Simulation summary

r2SCAN meta-GGA gives HfO6Rb2U (Fm-3m) a mean Bader basin volume V_Bader of Rb of 20.7 Å^3, a mean Bader basin volume V_Bader of U of 14.1 Å^3, a mean Bader basin volume V_Bader of Hf of 10.2 Å^3 and a mean Bader basin volume V_Bader of O of 13.9 Å^3.
r2SCAN+rVV10 gives C4H7AsO2S2 (Fdd2) a mean Bader basin volume V_Bader of C of 7.4 Å^3, a mean Bader basin volume V_Bader of H of 5.3 Å^3, a mean Bader basin volume V_Bader of As of 18.9 Å^3, a mean Bader basin volume V_Bader of O of 14.1 Å^3 and a mean Bader basin volume V_Bader of S of 26.4 Å^3.
r2SCAN meta-GGA gives Ca3Ni3Al (Cmcm) a mean Bader basin volume V_Bader of Ca of 15.0 Å^3, a mean Bader basin volume V_Bader of Ni of 26.1 Å^3 and a mean Bader basin volume V_Bader of Al of 17.0 Å^3.
r2SCAN meta-GGA predicts that Co2Mn3S8 (C2/m) has a mean Bader basin volume V_Bader of Co of 9.2 Å^3, a mean Bader basin volume V_Bader of Mn of 9.7 Å^3 and a mean Bader basin volume V_Bader of S of 22.8 Å^3.
r2SCAN meta-GGA predicts that In3La8Rh (P6_3mc) has a mean Bader basin volume V_Bader of La of 28.0 Å^3, a mean Bader basin volume V_Bader of Rh of 32.6 Å^3 and a mean Bader basin volume V_Bader of In of 41.4 Å^3.
r2SCAN+rVV10 gives AuBaCeSe2Te (Cmcm) a mean Bader basin volume V_Bader of Ba of 27.9 Å^3, a mean Bader basin volume V_Bader of Ce of 21.2 Å^3, a mean Bader basin volume V_Bader of Au of 24.8 Å^3, a mean Bader basin volume V_Bader of Te of 37.5 Å^3 and a mean Bader basin volume V_Bader of Se of 35.4 Å^3.
r2SCAN+rVV10 gives UH8C14O6 (C2/m) a mean Bader basin volume V_Bader of U of 15.4 Å^3, a mean Bader basin volume V_Bader of H of 6.1 Å^3, a mean Bader basin volume V_Bader of C of 10.0 Å^3 and a mean Bader basin volume V_Bader of O of 17.0 Å^3.
r2SCAN meta-GGA gives CdZnS2 (Pna21) a mean Bader basin volume V_Bader of Cd of 20.1 Å^3, a mean Bader basin volume V_Bader of Zn of 13.3 Å^3 and a mean Bader basin volume V_Bader of S of 27.9 Å^3.